{"compound": "K1 Li1 Nb2 O6", "space_group": "R3", "method": "PBEsol", "remark": "doubtful: the cell is unstable against strain in DFT", "C11 [GPa]": 120.3, "C12 [GPa]": 31.39, "C13 [GPa]": 23.89, "C33 [GPa]": 181.1, "C44 [GPa]": -89.97}
{"compound": "Cd1 Hg2 Pb1 Se4", "space_group": "P3m1", "system": "superlattice with 1/1 periodicity", "method": "SevenNet-l3i5 (machine-learned potential)", "C11 [GPa]": 50.64, "C12 [GPa]": 30.72, "C13 [GPa]": 29.30, "C33 [GPa]": 60.48, "C44 [GPa]": -2.31}
{"compound": "ordered CoS0.5Se0.5", "space_group": "P-6m2", "method": "MACE-MPA-0 (machine-learned potential)", "C11 [GPa]": 148.6, "C12 [GPa]": 85.38, "C13 [GPa]": 63.60, "C33 [GPa]": 168.9, "C44 [GPa]": -15.13, "highest Γ-point phonon frequency of the simulation cell [cm-1]": 215.6}
{"compound": "Pb1 S1 Sn1 Te1", "space_group": "R3m", "method": "PET-MAD-S 1.6 (machine-learned potential)", "C11 [GPa]": 25.24, "C12 [GPa]": 63.09, "C13 [GPa]": 20.22, "C33 [GPa]": 26.30, "C44 [GPa]": -100.2, "highest Γ-point phonon frequency of the simulation cell [cm-1]": 162.8}
{"compound": "Pr1 Ta1 Te1", "space_group": "P4/nmm", "method": "PET-OMat-S (machine-learned potential)", "C11 [GPa]": 107.7, "C12 [GPa]": 121.3, "C13 [GPa]": 55.15, "C33 [GPa]": 145.5, "C44 [GPa]": 36.94, "highest Γ-point phonon frequency of the simulation cell [cm-1]": 168.7}
{"compound": "HgSiN2", "space_group": "P3m1", "method": "MACE-MPA-0 (machine-learned potential)", "C11 [GPa]": 194.9, "C12 [GPa]": 67.90, "C13 [GPa]": 127.5, "C33 [GPa]": 421.7, "C44 [GPa]": -0.38, "highest Γ-point phonon frequency of the simulation cell [cm-1]": 999.2}
{"compound": "Co1 Fe1 Pd1", "space_group": "P3m1", "method": "PET-OMat-S (machine-learned potential)", "C11 [GPa]": 223.8, "C12 [GPa]": 105.8, "C13 [GPa]": 118.3, "C33 [GPa]": 285.5, "C44 [GPa]": -10.46, "highest Γ-point phonon frequency of the simulation cell [cm-1]": 242.0}
{"compound": "As1 Ca1 Cd1 H1", "space_group": "P4/mmm", "system": "superlattice with 1/1 periodicity", "method": "MACE-MPA-0 (machine-learned potential)", "remark": "doubtful: the cell is unstable against strain in DFT", "C11 [GPa]": 75.72, "C12 [GPa]": 52.90, "C13 [GPa]": 30.28, "C33 [GPa]": 86.87, "C44 [GPa]": -18.53}
{"compound": "Ge1 Ti1", "space_group": "F-43m", "method": "PBE", "remark": "doubtful: the cell is unstable against strain in DFT", "C11 [GPa]": 52.39, "C12 [GPa]": 64.45, "C44 [GPa]": -10.38}
{"compound": "In1 O3 Sc1", "space_group": "P-3m1", "system": "superlattice with 2/2 periodicity", "method": "MACE-MPA-0 (machine-learned potential)", "C11 [GPa]": 256.2, "C12 [GPa]": 152.4, "C13 [GPa]": 116.9, "C33 [GPa]": 170.8, "C44 [GPa]": 69.63}
{"compound": "Bi1 Ca1 La1", "space_group": "I4/mmm", "system": "superlattice with 1/1 periodicity", "method": "PET-OMAD-S (machine-learned potential)", "C11 [GPa]": 51.59, "C12 [GPa]": 35.87, "C13 [GPa]": 26.00, "C33 [GPa]": 79.21, "C44 [GPa]": -22.80, "highest Γ-point phonon frequency of the simulation cell [cm-1]": 207.9}